Simulation summary

r2SCAN meta-GGA run on orthorhombic BaPdIn2 in Cmcm (remark: without LO-TO splitting) finished: top optical phonon = 154 cm-1
HISS run on Ga4SiGeSe2 in I-4 finished: calculated band gap = 1.96 eV
DFT (PBEsol) run on rhombohedral Pb2Zn3Se4Te in R3m finished: energy of formation = -0.44 eV/atom
DFT (PBEsol) run on VMnGa in I4mm, -0.75% uniaxial strain along [001] finished: density of states within about 0.2 eV of the Fermi level = 1.049 states/eV per atom, mean Fermi velocity = 2.092 10⁵ m/s, energy relative to the unstrained cell = 0.447 meV/atom, uniaxial stress, positive in tension = -1.508 GPa
rVV10 run on orthorhombic HfSn3O8 in Pmmm (remark: doubtful: it includes the strain energy of another functional's geometry) finished: energy of formation = -2.30 eV/atom
HSE06 hybrid DFT run on MgScPt in Cmcm, -1.5% biaxial strain in the (001) plane finished: volume = 18.4 Å³/atom
DD-r2SCANH run on CdHgZn2S4 in Cm finished: calculated band gap = 2.37 eV
DFT (PBEsol) run on rhombohedral CdAlSbS in R3m (remark: without LO-TO splitting) finished: top optical phonon = 403 cm-1
SevenNet-0 (machine-learned potential) run on Ag3NbS2TeSe in Cm, -1% biaxial strain in the (001) plane finished: volume = 29.6 Å³/atom
BLYP run on rhombohedral CsInBr2 in R-3m, (0001) biaxial strain, ε = +2.25% finished: energy relative to the unstrained cell = 2.264 meV/atom, mean in-plane stress, positive in tension = 0.338 GPa
PET-OMat-S (machine-learned potential) run on orthorhombic Ti4ZnCoN2 in Amm2 finished: volume = 12.2 Å³/atom
DFT-LDA run on monoclinic ZnSc2GeN4 in Pm finished: calculated smallest direct gap = 1.335 eV